When C10H10O2S2 [P21] is calculated with r2SCAN+SOC, the hole-band spin splitting is 0.00 meV and the SOC-induced conduction-band spin splitting is 1 meV.
When calcium yttrium zirconium oxide (CaY2ZrO6) [R3] is calculated with r2SCAN+SOC, the hole-band spin splitting is 6 meV and the SOC-induced conduction-band spin splitting is 0.00 meV.
We ran r2SCAN+SOC on potassium calcium copper chloride (K2CaCu2Cl6) [C2/m] and found that its hole-band spin splitting is 0.00 meV, its spin-splitting coefficient αVB is 0.00 eV Å, its SOC-induced conduction-band spin splitting is 0.00 meV and its linear spin-splitting coefficient of the conduction band is 0.00 eV Å.
When AsBa4OSb [I4mm] is calculated with r2SCAN+SOC, the hole-band spin splitting is 0.00 meV and the SOC-induced conduction-band spin splitting is 0.00 meV.
When barium tin oxide (Ba4Sn3O10) [I4/mmm] is calculated with r2SCAN+SOC, the hole-band spin splitting is 0.00 meV, the spin-splitting coefficient αVB is 0.00 eV Å, the SOC-induced conduction-band spin splitting is 0.00 meV and the linear spin-splitting coefficient of the conduction band is 0.00 eV Å.
When rubidium potassium lithium chloride (Rb3K4LiCl8) [C2/m] is calculated with r2SCAN+SOC, the hole-band spin splitting is 0.00 meV, the spin-splitting coefficient αVB is 0.00 eV Å, the SOC-induced conduction-band spin splitting is 0.00 meV and the linear spin-splitting coefficient of the conduction band is 0.00 eV Å.
When thallium aluminum fluoride (Tl4AlF7) [C2/m] is calculated with r2SCAN+SOC, the hole-band spin splitting is 0.00 meV, the spin-splitting coefficient αVB is 0.00 eV Å, the SOC-induced conduction-band spin splitting is 0.00 meV and the linear spin-splitting coefficient of the conduction band is 0.00 eV Å.
When hafnium zirconium sulfide (Hf2ZrS6) [C2/m] is calculated with r2SCAN+SOC, the hole-band spin splitting is 0.00 meV, the spin-splitting coefficient αVB is 0.00 eV Å, the SOC-induced conduction-band spin splitting is 0.00 meV and the linear spin-splitting coefficient of the conduction band is 0.00 eV Å.
We ran r2SCAN+SOC on C6H2K2N2O4 [Pnma] and found that its hole-band spin splitting is 0.00 meV, its spin-splitting coefficient αVB is 0.00 eV Å, its SOC-induced conduction-band spin splitting is 0.00 meV and its linear spin-splitting coefficient of the conduction band is 0.00 eV Å.
We ran r2SCAN+SOC on GeSe5Sr4 [I4] and found that its hole-band spin splitting is 87 meV and its SOC-induced conduction-band spin splitting is 0.00 meV.
We ran r2SCAN+SOC on P2Pt3S8 [P-3m1] and found that its hole-band spin splitting is 0.00 meV, its spin-splitting coefficient αVB is 0.00 eV Å, its SOC-induced conduction-band spin splitting is 0.00 meV and its linear spin-splitting coefficient of the conduction band is 0.00 eV Å.
When NaCd2Zn2As3 [R-3m] is calculated with r2SCAN+SOC, the hole-band spin splitting is 0.00 meV, the spin-splitting coefficient αVB is 0.00 eV Å, the SOC-induced conduction-band spin splitting is 0.00 meV and the linear spin-splitting coefficient of the conduction band is 0.00 eV Å.
We ran r2SCAN+SOC on sodium zinc beryllium oxide (Na2ZnBe2O4) [C2/m] and found that its hole-band spin splitting is 0.00 meV, its spin-splitting coefficient αVB is 0.00 eV Å, its SOC-induced conduction-band spin splitting is 0.00 meV and its linear spin-splitting coefficient of the conduction band is 0.00 eV Å.
We ran r2SCAN+SOC on potassium lithium lead fluoride (K3Li2PbF9) [P-3m1] and found that its hole-band spin splitting is 0.00 meV, its spin-splitting coefficient αVB is 0.00 eV Å, its SOC-induced conduction-band spin splitting is 0.00 meV and its linear spin-splitting coefficient of the conduction band is 0.00 eV Å.
When AsBaCsSe4 [P21/m] is calculated with r2SCAN+SOC, the hole-band spin splitting is 0.00 meV, the spin-splitting coefficient αVB is 0.00 eV Å, the SOC-induced conduction-band spin splitting is 0.00 meV and the linear spin-splitting coefficient of the conduction band is 0.00 eV Å.
When GeO6S2 [P21/c] is calculated with r2SCAN+SOC, the hole-band spin splitting is 0.00 meV, the spin-splitting coefficient αVB is 0.00 eV Å, the SOC-induced conduction-band spin splitting is 0.00 meV and the linear spin-splitting coefficient of the conduction band is 0.00 eV Å.
When yttrium aluminum selenide (YAlSe3) [Pm] is calculated with r2SCAN+SOC, the hole-band spin splitting is 0.00 meV, the spin-splitting coefficient αVB is 0.20 eV Å and the SOC-induced conduction-band spin splitting is 0.00 meV.
When ordered Sr0.8Ca0.2Te [I4/mmm] is calculated with r2SCAN+SOC, the hole-band spin splitting is 0.00 meV, the spin-splitting coefficient αVB is 0.00 eV Å, the SOC-induced conduction-band spin splitting is 0.00 meV and the linear spin-splitting coefficient of the conduction band is 0.00 eV Å.
When C10H26Cl2MgN6O8 [P-1] is calculated with r2SCAN+SOC, the hole-band spin splitting is 0.00 meV, the spin-splitting coefficient αVB is 0.00 eV Å, the SOC-induced conduction-band spin splitting is 0.00 meV and the linear spin-splitting coefficient of the conduction band is 0.00 eV Å.
When BPSe4 [I-4] is calculated with r2SCAN+SOC, the hole-band spin splitting is 27 meV, the spin-splitting coefficient αVB is 0.42 eV Å, the SOC-induced conduction-band spin splitting is 0.00 meV and the linear spin-splitting coefficient of the conduction band is 0.07 eV Å.
We ran r2SCAN+SOC on BaLaAgS3 [Pnma] and found that its hole-band spin splitting is 0.00 meV, its spin-splitting coefficient αVB is 0.00 eV Å, its SOC-induced conduction-band spin splitting is 0.00 meV and its linear spin-splitting coefficient of the conduction band is 0.00 eV Å.
When AlLaO6Te [P-31c] is calculated with r2SCAN+SOC, the hole-band spin splitting is 0.00 meV, the spin-splitting coefficient αVB is 0.00 eV Å, the SOC-induced conduction-band spin splitting is 0.00 meV and the linear spin-splitting coefficient of the conduction band is 0.00 eV Å.
When C19H13N [C2/c] is calculated with r2SCAN+SOC, the hole-band spin splitting is 0.00 meV, the spin-splitting coefficient αVB is 0.00 eV Å, the SOC-induced conduction-band spin splitting is 0.00 meV and the linear spin-splitting coefficient of the conduction band is 0.00 eV Å.
We ran r2SCAN+SOC on LiAgCeCl6 [P-31c] and found that its hole-band spin splitting is 0.00 meV, its spin-splitting coefficient αVB is 0.00 eV Å, its SOC-induced conduction-band spin splitting is 0.00 meV and its linear spin-splitting coefficient of the conduction band is 0.00 eV Å.